Calculated properties

With WC, we obtain for wurtzite GaN (P63mc) a theoretical minimum direct energy gap of 1.857 eV. In the lab, it shows a band gap of 3.4 eV (2H). Calculations on Tl2H2I3Br (Fmm2) (under biaxial strain of -1% in the (001) plane) with LDA yield an energy difference ΔE with respect to the unstrained lattice of 0.800 meV/atom and an avg. in-plane stress (+ = tension) of -0.394 GPa. With HSE06, we obtain for TiW3 (P4/mmm) a theoretical electronic band gap of 0.0 eV. With r2SCAN+D4, we obtain for CaCdOS (P63mc) (on the lattice of CaCdOSe) (remark: without LO-TO splitting) a top zone-centre optical mode of 523 cm⁻¹. With MACE-MPA-0 (machine-learned potential), we obtain for Ti4RuPd (P4/mmm) a mean atomic volume of 16 Å³/atom. Calculations on magnesium nitride chloride (R-3m) with r²SCAN yield a wavenumber of the lowest-lying optical phonon at the Brillouin zone centre (negative if imaginary) of 90.25 cm⁻¹, a mean phonon thermal conductivity κ_ph at a temperature of 300 K of 10.43 W m-1 K-1, a κ_lat ⊥ c at 300 K of 13.02 W m-1 K-1, a κ_L,c(300 K) of 5.268 W m-1 K-1 and an orientation-averaged phonon thermal conductivity at 300 K for isotopically pure material of 10.89 W m-1 K-1. Calculations on InAl3AsSb3 (Cm) (ε_biax = +3% in the (001) plane, all other strains zero) with r²SCAN yield an energy difference ΔE with respect to the unstrained lattice of 20.16 meV/atom and an avg. in-plane stress (+ = tension) of 3.478 GPa. With r²SCAN, we obtain for KInH2F4 (I422) a hole eff. mass (directional harmonic avg.) of 0.933 m_0.